Calculated properties

crystal, symmetry, theory, result, experimental value
Cs₂MoOBr₅, "I4mm, no. 107", PET-OMat-S+D3(BJ) (machine-learned potential), VRH shear modulus G 5.46 GPa; modulus of elasticity (Hill average) 13.93 GPa; C11 18.09 GPa; C12 4.44 GPa; C13 7.91 GPa; C33 16.15 GPa, -
Ca₄In₂Ga₂PN₃, "I4mm, no. 107", MACE-MPA-0 (machine-learned potential), VRH shear modulus G 26.42 GPa; modulus of elasticity (Hill average) 68.35 GPa; highest zone-center phonon frequency of the computed cell 625.6 cm⁻¹; mixing energy relative to Ca₂InGaN₂ and Ca₂InGaP₂ in the P4mm structure 74.41 meV atom⁻¹; ν_VRH 0.294; aggregate compressional wave velocity VP 4.580 km s⁻¹, -
ordered Hg₀.₅Zn₀.₅Se, "Cm, no. 8", GGA-PBEsol, VRH shear modulus G 20.18 GPa; modulus of elasticity (Hill average) 54.18 GPa; ν_VRH 0.343; aggregate compressional wave velocity VP 3.485 km s⁻¹; transverse sound velocity vt of the polycrystalline aggregate 1.705 km s⁻¹; Debye temperature from elastic wave velocities 194.1 K, -
AlN, P42/mnm, GGA-PBEsol, VRH shear modulus G 96.88 GPa; modulus of elasticity (Hill average) 248.5 GPa; C11 262.4 GPa; C12 146.1 GPa; C13 128.9 GPa; C33 401.9 GPa, "AlN (P63mc): shear modulus 131 GPa; AlN (hexagonal, P63mc): Young's modulus 330 GPa"
BaPtO3, C2/m, r2SCAN meta-GGA, VRH shear modulus G 30.82 GPa; modulus of elasticity (Hill average) 82.38 GPa; ν_VRH 0.337; aggregate compressional wave velocity VP 3.910 km s⁻¹; transverse sound velocity vt of the polycrystalline aggregate 1.941 km s⁻¹; Debye temperature from elastic wave velocities 260.4 K, -
ordered Mg₀.₂₅Hg₀.₂₅Zn₀.₅Te, "I4̄2m, no. 121", PET-OMat-S+D3(BJ) (machine-learned potential), VRH shear modulus G 16.73 GPa; modulus of elasticity (Hill average) 44.42 GPa; C11 54.62 GPa; C12 36.00 GPa; C13 36.23 GPa; C33 59.78 GPa, -
SrTiSb₂, "R3̄m, no. 166", PET-OMAD-S (machine-learned potential), VRH shear modulus G 28.99 GPa; modulus of elasticity (Hill average) 73.96 GPa; C11 88.61 GPa; C12 28.20 GPa; C13 43.55 GPa; C33 88.70 GPa, -
V₂RhPt₃, "Pmm2, no. 25", PET-OMat-S (machine-learned potential), VRH shear modulus G 100.1 GPa; modulus of elasticity (Hill average) 262.1 GPa; ν_VRH 0.310; aggregate compressional wave velocity VP 4.904 km s⁻¹; transverse sound velocity vt of the polycrystalline aggregate 2.574 km s⁻¹; Debye temperature from elastic wave velocities 351.6 K, -